| Crystal | Symmetry | Case | Functional | Remark | Substitution energy [eV] |
|---|---|---|---|---|---|
| infinite-layer CaCuO2 | - | P_{O}, 1 out of 16 | BEEF-vdW | doubtful: it includes the strain energy of another functional's geometry | 5.2 |
| PdNb2S4Se2 | #12 | Al_{Pd}, 1 out of 5 | TM | doubtful: it includes the strain energy of another functional's geometry | -0.6 |
| strontium rhenium oxide SrReO3 | #12 | Sb_{Re}, 1 out of 6 | r2SCAN | - | 2.2 |
| LiLa2AuO2Se2 | #115 | Cd_{Li}, 1 out of 4 | WC | doubtful: it includes the strain energy of another functional's geometry | 2.6 |
| monoclinic gallium oxide | - | Hf_{Ga} (6-fold site), 1 out of 12 | HSE06 | - | -2.3 |
| Sn7Si9 | Cm | As substituting for Si (site 3 of 9), 1 in 27 | PBEsol | doubtful | 0.1 |
| hafnium silicide Hf3Si2 | #127 | Co_{Si}, 1 out of 12 | MACE-MPA-0 (machine-learned potential) | - | 1.7 |
| LaNiIn intermetallic | #157 | Mg_{In}, 1 out of 9 | HSE06 | - | 0.7 |
| W2C (ditungsten carbide) | #60 | Cr_{W}, 1 out of 16 | TM | doubtful: it includes the strain energy of another functional's geometry | 0.1 |
| MnRu2Sb | Fm-3m | Cr substituting for Mn, 1 in 8 | PBEsol | - | 0.3 |
| TiCu2Al | Fm-3m | Mg substituting for Al, 1 in 8 | PBEsol | - | 0.9 |
| indium gallium antimonide InGaSb2 | #6 | Si_{Sb} (site 5 of 6), 1 out of 12 | PBEsol | - | 0.7 |
| CaSnO3 (calcium stannate) | #148 | P_{Sn}, 1 out of 8 | PBEsol | - | 1.2 |
| calcium copper oxide CaCu2O3 | #59 | Pb_{Cu}, 1 out of 16 | r2SCAN | doubtful | 0.4 |
| titanium tin oxide TiSn2O6 | #136 | Cl_{O} (site 2 of 2), 1 out of 24 | r²SCAN+D3(BJ)-ATM | - | 3.8 |
| TiTaCr4 intermetallic | #216 | Nb_{Ti}, 1 out of 4 | BEEF-vdW | - | 0.2 |